Calculated properties

[PBEsol] copper (space group Fm-3m), atomic Cl_ads on the (100) face, unreconstructed vicinal (9 -1 1) surface, steps along [011], terrace width 11.4 Å, one Cl per 7.6 Å of step length, Cl at a step site, bound to 1 step-edge Cu: vertical distance above the unrelaxed step edge = 1.76 Å, in-plane offset Δx from the unrelaxed step edge in the step-down direction = 1.05 Å, minimum Cl-Cu distance = 2.11 Å